Computed values

Task: estimate the r²SCAN on HSE06 geometries result for Ge on Si's site next to a vacancy of N in β-Si3N4 (P63/m) (charge -2, spin 1/2, on the N site with 3 Si at a mean 1.74 Å, about Cs symmetry, nucleus: N with 3 Si at 1.71 to 1.75 Å, 4.63 Å from the atom with the most spin, mean of 2 alike).
Answer: ¹⁴N nuclear quadrupole coupling constant -2.06 MHz and Voronoi spin population of the atom 0.005 electrons

Q: What does r²SCAN on HSE06 geometries give for interstitial Ni in wurtzite GaN (P63mc) (charge +2, spin 1, about C3v symmetry, nucleus: N with 4 Ga at 2.01 to 2.06 Å and 1 Ni at 2.08 Å, 2.08 Å from the atom with the most spin, mean of 3 alike)?
A: The ¹⁴N nuclear quadrupole coupling constant is 0.89 MHz and the Voronoi spin population of the atom is 0.069 electrons.

Q: What does r²SCAN on HSE06 geometries give for a germanium-on-nitrogen substitution in aluminum nitride (charge +2, spin 3/2, about C3v symmetry, nucleus: N with 4 Al at 1.84 to 1.91 Å, 3.17 Å from the atom with the most spin, mean of 6 alike)?
A: The ¹⁴N nuclear quadrupole coupling constant is 0.26 MHz and the Voronoi spin population of the atom is 0.071 electrons.